Computed values

monoclinic B2NP (Cm, monoclinic), uniaxial [010] strain of -1.5%
functional: PBE+D3(BJ)
bulk modulus: 198 GPa